First-principles data

[r²SCAN] TaW [Fd-3m]: mean Bader charge (Ta) = 0.49 e, mean Bader charge (W) = -0.49 e
[r²SCAN] ScAu2Zn2Ga [P-3m1]: mean Bader charge (Sc) = 1.59 e, mean Bader charge (Au) = -1.13 e, mean Bader charge (Zn) = 0.30 e, mean Bader charge (Ga) = 0.07 e
[r²SCAN] Ca3Ag2Ga2 [Pbcm]: mean Bader charge (Ca) = 1.35 e, mean Bader charge (Ag) = -0.99 e, mean Bader charge (Ga) = -1.03 e
[r²SCAN] Cr2FeNi [Pmmm]: mean Bader charge (Cr) = 0.39 e, mean Bader charge (Fe) = -0.03 e, mean Bader charge (Ni) = -0.74 e
[r²SCAN+rVV10] C13H17BO3 [P-1]: mean Bader charge (C) = 0.08 e, mean Bader charge (H) = 0.04 e, mean Bader charge (B) = 2.28 e, mean Bader charge (O) = -1.29 e
[r²SCAN] Cd3SeF4 [Cc]: mean Bader charge (Cd) = 1.29 e, mean Bader charge (Se) = -0.76 e, mean Bader charge (F) = -0.78 e
[r²SCAN] ScZr5Al3 [P63/mcm]: mean Bader charge (Sc) = 1.16 e, mean Bader charge (Zr) = 0.62 e, mean Bader charge (Al) = -1.43 e
[r²SCAN] Sr2Ag12Ga5 [R-3m]: mean Bader charge (Sr) = 1.43 e, mean Bader charge (Ag) = -0.27 e, mean Bader charge (Ga) = 0.07 e
[r²SCAN+rVV10] CoBi3 [P2_1/c]: mean Bader charge (Co) = -0.26 e, mean Bader charge (Bi) = 0.09 e
[r²SCAN+rVV10] Rb2YNpSe4 [P2/m]: mean Bader charge (Rb) = 0.79 e, mean Bader charge (Y) = 1.98 e, mean Bader charge (Np) = 1.80 e, mean Bader charge (Se) = -1.34 e
[r²SCAN] ScMnCoB2 [I-4m2]: mean Bader charge (Sc) = 1.64 e, mean Bader charge (Mn) = 0.43 e, mean Bader charge (Co) = -0.23 e, mean Bader charge (B) = -0.92 e
[r²SCAN] CaCu2Zn [P6_3/mmc]: mean Bader charge (Ca) = 1.39 e, mean Bader charge (Cu) = -0.60 e, mean Bader charge (Zn) = -0.19 e
[r²SCAN+U+rVV10] InSnVBr6 [P312]: mean Bader charge (In) = 0.81 e, mean Bader charge (Sn) = 1.35 e, mean Bader charge (V) = 1.43 e, mean Bader charge (Br) = -0.60 e
[r²SCAN+U] Pb2UF8 [I4/mmm]: mean Bader charge (Pb) = 1.65 e, mean Bader charge (U) = 2.89 e, mean Bader charge (F) = -0.78 e
[r²SCAN+rVV10] Y4BiAs2Te [P2/m]: mean Bader charge (Y) = 1.75 e, mean Bader charge (Bi) = -1.67 e, mean Bader charge (As) = -1.95 e, mean Bader charge (Te) = -1.44 e
[r²SCAN+rVV10] Ra4RhI4 [C2/m]: mean Bader charge (Ra) = 1.30 e, mean Bader charge (Rh) = -1.96 e, mean Bader charge (I) = -0.81 e